Calculations on AbbA CbbC stacking of GaSe-type Ga2SSe (S-Ga-Ga-Se from the bottom) on GaSe-type Ga2SSe (Se-Ga-Ga-S from the bottom) (bottom-up stacking notation, uppercase anions) with r²SCAN+rVV10 (remark: not checked against measurements) yield a valence band maximum relative to the vacuum above (at 0.14 of the way from Γ to K) of -5.838 eV, a share of the valence band maximum on layer 1 from the bottom of 50 %, a share of the valence band maximum on layer 2 from the bottom of 50 %, a conduction band minimum relative to the vacuum above (at M) of -3.671 eV, a share of the conduction band minimum on layer 1 from the bottom of 50 % and a share of the conduction band minimum on layer 2 from the bottom of 50 %.

Calculations on monolayer Al2SeTe2 in the α-In2Se3 structure with atomic sequence Se–Al–Te–Al–Te from bottom to top (polar form: fourfold metal down, structure: reversed, fourfold metal up, lattice of the polar form) with DFT-PBEsol (remark: not checked against measurements) yield a valence band maximum relative to the vacuum above of -4.189 eV and a conduction band minimum relative to the vacuum above of -3.269 eV.

With DFT-r2SCAN, we obtain for the NbOI2-type NbOCl2 monolayer (subjected to -2% biaxial strain, after structural optimization of a polar input geometry) (remark: not checked against measurements) a valence band maximum relative to the vacuum above of -6.322 eV and a conduction band minimum relative to the vacuum above of -5.294 eV.

Calculations on the SnS-type monolayer PbSnS2 with Sn and S in the upper half and Pb and S in the lower half (after relaxation of an initially polar structure) with r²SCAN+rVV10 (remark: not checked against measurements) yield a valence band maximum relative to the vacuum above (at 0.80 of the way from Γ to X) of -5.006 eV and a conduction band minimum relative to the vacuum above (at Γ) of -3.222 eV.

With HSE06 on r²SCAN+rVV10 geometries, we obtain for a stack of two identically oriented MoSi2N4 monolayers in the AbBcBbA BcCaCcB arrangement (+2% in-plane biaxial strain, sites labeled bottom to top, uppercase for anions and lowercase for cations) (remark: not checked against measurements) a valence band maximum relative to the vacuum above (at Γ) of -5.524 eV, a share of the valence band maximum on layer 1 from the bottom of 95 %, a share of the valence band maximum on layer 2 from the bottom of 5 %, a conduction band minimum relative to the vacuum above (at K) of -3.786 eV, a share of the conduction band minimum on layer 1 from the bottom of 0.00 % and a share of the conduction band minimum on layer 2 from the bottom of 100 %.

Calculations on a heterobilayer of PtSSe over GaS, AbbA BcA stacked, with the PtSSe layer's Se, Pt and S planes in that order going up (sites labeled bottom to top, uppercase for anions and lowercase for cations, strained to the same lattice parameter) with HSE06 on r²SCAN+rVV10 geometries (remark: not checked against measurements) yield a valence band maximum relative to the vacuum above (at 0.04 of the way from Γ to M) of -6.920 eV, a share of the valence band maximum on layer 1 from the bottom of 0.00 %, a share of the valence band maximum on layer 2 from the bottom of 100 %, a conduction band minimum relative to the vacuum above (at 0.46 of the way from Γ to M) of -4.634 eV, a share of the conduction band minimum on layer 1 from the bottom of 3 % and a share of the conduction band minimum on layer 2 from the bottom of 97 %.

With DFT (LDA), we obtain for an SnS-type monolayer of Ge2STe (Ge and S above, Ge and Te below) (relaxed from a polar start) (remark: not checked against measurements; another form is lower than the polar one) a valence band maximum relative to the vacuum above of -4.431 eV and a conduction band minimum relative to the vacuum above of -3.788 eV.

With HSE06 on r²SCAN+rVV10 geometries, we obtain for a bilayer of GaSe-type Ga2SSe (Se-Ga-Ga-S from the bottom) on GaS in AbbA BccB stacking (sites labeled bottom to top, uppercase for anions and lowercase for cations, strained to the same lattice parameter) (remark: not checked against measurements) a valence band maximum relative to the vacuum above (at 0.17 of the way from Γ to K) of -6.519 eV, a share of the valence band maximum on layer 1 from the bottom of 36 %, a share of the valence band maximum on layer 2 from the bottom of 64 %, a conduction band minimum relative to the vacuum above (at M) of -3.836 eV, a share of the conduction band minimum on layer 1 from the bottom of 92 % and a share of the conduction band minimum on layer 2 from the bottom of 8 %.

Calculations on a bilayer of GaSe-type GaInS2 (S-Ga-In-S from the bottom) on HfSe2 in AbC AbbA stacking (sites labeled bottom to top, uppercase for anions and lowercase for cations, strained to the same lattice parameter) with HSE06 on r²SCAN+rVV10 geometries (remark: not checked against measurements) yield a valence band maximum relative to the vacuum above (at Γ) of -6.448 eV, a share of the valence band maximum on layer 1 from the bottom of 100 %, a share of the valence band maximum on layer 2 from the bottom of 0.00 %, a conduction band minimum relative to the vacuum above (at M) of -5.251 eV, a share of the conduction band minimum on layer 1 from the bottom of 99 % and a share of the conduction band minimum on layer 2 from the bottom of 1 %.

Calculations on a bilayer of PtSSe (S-Pt-Se from the bottom) on HfS2 in AbC AcB stacking (sites lettered from the bottom, anions in capitals, strained to a common lattice) with rev-vdW-DF2 with spin-orbit coupling (remark: not checked against measurements) yield a valence band maximum relative to the vacuum above (at 0.28 of the way from Γ to K) of -5.504 eV, a share of the valence band maximum on layer 1 from the bottom of 16 %, a share of the valence band maximum on layer 2 from the bottom of 84 %, a conduction band minimum relative to the vacuum above (at M) of -4.713 eV, a share of the conduction band minimum on layer 1 from the bottom of 99 % and a share of the conduction band minimum on layer 2 from the bottom of 1 %.

Calculations on a heterobilayer of ZrSSe over GaSe, AbbA BcA stacked, with the ZrSSe layer's S, Zr and Se planes in that order going up (sites labeled bottom to top, uppercase for anions and lowercase for cations, strained to the same lattice parameter) with r²SCAN+rVV10 (remark: not checked against measurements) yield a valence band maximum relative to the vacuum above (at 0.18 of the way from Γ to K) of -6.080 eV, a share of the valence band maximum on layer 1 from the bottom of 88 %, a share of the valence band maximum on layer 2 from the bottom of 12 %, a conduction band minimum relative to the vacuum above (at M) of -5.216 eV, a share of the conduction band minimum on layer 1 from the bottom of 1 % and a share of the conduction band minimum on layer 2 from the bottom of 99 %.

With DFT (LDA), we obtain for a vertically stacked bilayer of SnSSe over SnSe2 (SnSSe ordered S-Sn-Se from below) in AbC AbC stacking (sites labeled bottom to top, uppercase for anions and lowercase for cations, strained to the same lattice parameter) (remark: not checked against measurements) a valence band maximum relative to the vacuum above of -5.895 eV and a conduction band minimum relative to the vacuum above of -5.377 eV.